{"formula": "monoclinic HfO2", "sg": "P21/c", "case": "Ca on Hf's site next to interstitial Cu, charge +2, spin 1/2, about C1 symmetry, nucleus: Cu with 4 O at 1.80 to 1.83 Å, 1 Ca at 2.56 Å and 1 Hf at 2.60 Å, part of the defect, 3.86 Å from the atom with the most spin", "xc": "DD-PBE0 on HSE06 geometries", "Voronoi atomic spin population ρ [electrons]": -0.001}
{"formula": "elemental silicon", "case": "(Au_Si + Ga_Si) complex, charge -1, spin 1/2, about Cs symmetry, nucleus: Si with 3 Si at 2.32 to 2.36 Å and 1 Au at 2.36 Å, 4.1 Å from the atom with the most spin", "xc": "r²SCAN on HSE06 geometries", "Voronoi atomic spin population ρ [electrons]": -0.001}
{"formula": "gallium monophosphide", "case": "(Si_Ga + Vac_Ga) complex, charge +1, spin 3/2, about Cs symmetry, nucleus: P with 4 Ga at 2.36 to 2.37 Å, 3.79 Å from the atom with the most spin", "xc": "r²SCAN on HSE06 geometries", "remark": "the ground state is unsure", "Voronoi atomic spin population ρ [electrons]": 0.050}
{"formula": "3C-carborundum", "case": "(B_C + B_C) complex, 3C polytype, charge -1, spin 1/2, about C2v symmetry, nucleus: Si with 3 C at 1.89 to 1.91 Å and 1 B at 1.96 Å, 1.96 Å from the atom with the most spin, mean of 2 alike", "xc": "HSE06", "Voronoi atomic spin population ρ [electrons]": 0.064, "s-projected spin magnetization within the atom's PAW sphere [electrons]": 0.007, "atomic p spin population ρ_p (PAW sphere) [electrons]": 0.032, "N_d↑ − N_d↓ in the atom's PAW sphere [electrons]": 0.008}
{"formula": "m-zirconium oxide", "case": "(C_O + C_O) complex, charge +1, spin 1/2, on the O site with 3 Zr at a mean 2.09 Å and the O site with 3 Zr at a mean 2.09 Å, about C1 symmetry, nucleus: Zr with 6 O at 2.06 to 2.22 Å and 1 C at 2.38 Å, 2.38 Å from the atom with the most spin", "xc": "PBEsol on HSE06 geometries", "Voronoi atomic spin population ρ [electrons]": 0.064}
{"formula": "hafnium zirconate", "sg": "Pc", "case": "(Ta_Hf + Y_Hf) complex, polar orthorhombic phase, Hf and Zr in alternate (001) planes, charge +1, spin 1/2, about C1 symmetry, nucleus: Hf with 7 O at 2.09 to 2.28 Å, 2.12 Å from the atom with the most spin", "xc": "r²SCAN on HSE06 geometries", "remark": "a lower, rearranged state exists", "Voronoi atomic spin population ρ [electrons]": -0.009}